Computed values

According to HSE06 on r2SCAN+rVV10 geometries, t-ZrO$_2$ (space group P42/nmc) with uncompensated vacancies on 1.56% of the O sublattice (epitaxially constrained to the polar phase's -2% biaxially strained (001) plane, in its own most stable orientation, Zr$_{32}$O$_{63}$ cell) (remark: the same calculation in r2SCAN+rVV10 missed its lab check) has an energy relative to the polar Pca21 film of 17.7 meV per formula unit. According to LDA, polar orthorhombic (Pca21) Hf0.5Zr0.5O2 with Al on 6.25% of the cation sites and Ta on 6.25% of the cation sites (clamped to the polar phase's (001) plane at -2% biaxial strain, in its own lowest orientation, one quasi-random Hf14Zr14Al2Ta2O64 cell) (remark: not checked against measurements) has an energy relative to the polar Pca21 film of -17.9 meV per formula unit. At the LDA level, Pca2₁ ZrO$_2$ with 6.25% Ga on cation sites, compensated by vacancies on 1.56% of O sites (in-plane lattice fixed to the polar phase's (111) plane at -1% biaxial strain, most stable orientation of this phase, one Zr$_{30}$Ga$_2$O$_{63}$ special quasirandom structure) (remark: not checked against measurements; the polar phase is strongly distorted; the best-oriented polar phase is strongly distorted) shows an energy relative to the polar Pca21 film of 0.0 meV per formula unit. At the PBEsol level, the antipolar o-phase (Pbca) of Hf$_{0.5}$Zr$_{0.5}$O$_2$ in which N replaces 3.12% of the host anions and charge-balancing vacancies take up 1.56% of the O sublattice (in-plane lattice fixed to the polar phase's (001) plane at 0% biaxial strain, most stable orientation of this phase, one Hf$_{16}$Zr$_{16}$O$_{61}$N$_2$ special quasirandom structure) (remark: not checked against measurements) shows an energy relative to the polar Pca21 film of -9.6 meV per formula unit. At the r2SCAN level, antipolar Pbca-ZrO$_2$ with 3.12% O-site vacancies that are not charge-compensated (epitaxially constrained to the polar phase's +2% biaxially strained (001) plane, in its own most stable orientation, Zr$_{32}$O$_{62}$ cell) (remark: not checked against measurements) shows an energy relative to the polar Pca21 film of -12.4 meV per formula unit. According to LDA, the tetragonal polymorph of HfO$_2$ (P42/nmc) with titanium replacing 12.5% of the host cations (in-plane lattice fixed to the polar phase's (111) plane at -2% biaxial strain, most stable orientation of this phase, one Hf$_{28}$Ti$_4$O$_{64}$ special quasirandom structure) (remark: the same calculation in r2SCAN+rVV10 missed its lab check; the tetragonal cell is distorted, and is tetragonal only on average) has an energy relative to the polar Pca21 film of 11.0 meV per formula unit. According to r2SCAN, Pca2₁ Hf$_{0.5}$Zr$_{0.5}$O$_2$ with 12.5% La on cation sites, compensated by vacancies on 3.12% of O sites (in-plane lattice fixed to the polar phase's (111) plane at 0% biaxial strain, most stable orientation of this phase, one Hf$_{14}$Zr$_{14}$La$_4$O$_{62}$ special quasirandom structure) (remark: not checked against measurements) has an energy relative to the polar Pca21 film of 0.0 meV per formula unit. According to LDA, polar orthorhombic (Pca21) HfO2 with Nd on 6.25% of the cation sites and compensating vacancies on 1.56% of the O sites (clamped to the polar phase's (001) plane at 0% biaxial strain, in its own lowest orientation, one quasi-random Hf30Nd2O63 cell) (remark: not checked against measurements) has an energy relative to the polar Pca21 film of 0.0 meV per formula unit. At the HSE06 on r2SCAN+rVV10 geometries level, Pca2₁ HfO$_2$ with 12.5% Sc on cation sites, compensated by vacancies on 3.12% of O sites (in-plane lattice fixed to the polar phase's (001) plane at +2% biaxial strain, most stable orientation of this phase, one Hf$_{28}$Sc$_4$O$_{62}$ special quasirandom structure) (remark: not checked against measurements) shows an energy relative to the polar Pca21 film of -9.4 meV per formula unit. According to HSE06 on r2SCAN+rVV10 geometries, polar orthorhombic (Pca21) ZrO2 with Y on 6.25% of the cation sites and Nb on 6.25% of the cation sites (clamped to the polar phase's (001) plane at +2% biaxial strain, in its own lowest orientation, one quasi-random Zr28Y2Nb2O64 cell) (remark: not checked against measurements) has an energy relative to the polar Pca21 film of -11.6 meV per formula unit. At the r2SCAN level, orthorhombic antipolar ZrO$_2$ (space group No. 61, Pbca) containing lanthanum on 6.25% and tantalum on 6.25% of its cation sites (in-plane lattice fixed to the polar phase's (001) plane at 0% biaxial strain, most stable orientation of this phase, one Zr$_{28}$La$_2$Ta$_2$O$_{64}$ special quasirandom structure) (remark: not checked against measurements) shows an energy relative to the polar Pca21 film of -8.0 meV per formula unit. At the r2SCAN level, Ti-doped monoclinic ZrO$_2$ (P21/c) with 12.5% of cation sites substituted (in-plane lattice fixed to the polar phase's (111) plane at +2% biaxial strain, most stable orientation of this phase, one Zr$_{28}$Ti$_4$O$_{64}$ special quasirandom structure) (remark: not checked against measurements; the polar phase is strongly distorted) shows an energy relative to the polar Pca21 film of -8.2 meV per formula unit. According to LDA, La-Nb co-doped m-HfO$_2$ (P21/c), 6.25 cat% La and 6.25 cat% Nb (in-plane lattice fixed to the polar phase's (001) plane at 0% biaxial strain, most stable orientation of this phase, one Hf$_{28}$La$_2$Nb$_2$O$_{64}$ special quasirandom structure) (remark: not checked against measurements) has an energy relative to the polar Pca21 film of -22.6 meV per formula unit.